BaPt3B (P4mm) | PET-OMat-S (machine-learned potential) | elastic constant C44: 43.10 GPa | Poisson's ratio (Hill average): 0.354 | longitudinal speed of sound in a polycrystal: 3.746 km/s | transverse speed of sound in a polycrystal: 1.782 km/s | elastic Debye temperature: 227.8 K
orthorhombic Hf₃Ga₃Al₂ (Pmmm, orthorhombic) | LDA | volume: 17 Å³ per atom
tetragonal VTl₂F₄ (I4/mmm, tetragonal), under biaxial strain of -1% in the (110) plane | r²SCAN | volume: 17 Å³ per atom
tetragonal Ni₃Ga (I4/mmm, tetragonal), under uniaxial strain of -1.5% in the [110] direction | AM05 | mean Fermi velocity: 1.870 10⁵ m/s